Simulation summary

With PBE+U, we obtain for CdFe2TiO6 in R3 a volume of 11 Å^3/atom.
With PET-MAD-S 1.6 (machine-learned potential), we obtain for PtAs2 in Pa-3 (remark: without LO-TO splitting) a highest optical phonon frequency at Γ of 279 cm-1.
With DFT (PBEsol), we obtain for W2MoSi6 in C222 a wavenumber of the lowest-lying optical phonon at the Brillouin zone centre (negative if imaginary) of 156.1 cm-1.
Calculations on CsScBr3 in P63/mmc with DFT (PBE) (remark: doubtful: it includes the strain energy of another functional's geometry) yield an E_f of -1.8 eV atom⁻¹.
With r2SCAN meta-GGA, we obtain for HgZnS2 in P3m1 (at 2 GPa) a volume of 22 Å^3/atom.
With MACE-MPA-0+D3(BJ) (machine-learned potential), we obtain for NaLaHf2O6 in P4/mmm a volume of 14 Å^3/atom.
Calculations on K2TaNbO6 in P4/mmm with PET-OMat-S (machine-learned potential) yield a volume of 13 Å^3/atom.
Experimentally, SiC (F-43m) has a smallest direct gap of 6.0 eV (3C, 298 K). Calculations on 3C-SiC with GW (G0W0@PBE) yield a calculated lowest direct bandgap of 5.572 eV.
With r2SCAN meta-GGA, we obtain for a nanosheet of AlCl3 an ionization potential of 8.3 eV.
With DFT-LDA, we obtain for SnGeSiN4 in P21/m a calculated lowest direct bandgap of 1.924 eV.
Calculations on LiCuZrS3 in Cmcm (+1.5% biaxial strain in the (001) plane) with DFT (PBE) yield an E_strained − E_unstrained of 2.518 meV/atom and an average of the two in-plane principal stresses (tension taken as positive) of 1.545 GPa.
Calculations on MgZnO2 in P3m1 (+1.6% biaxial strain in the (0001) plane) with DFT (PBE) yield a hole eff. mass (directional harmonic avg.) of 1.009 m0, an E_strained − E_unstrained of 3.736 meV/atom and an average of the two in-plane principal stresses (tension taken as positive) of 3.011 GPa.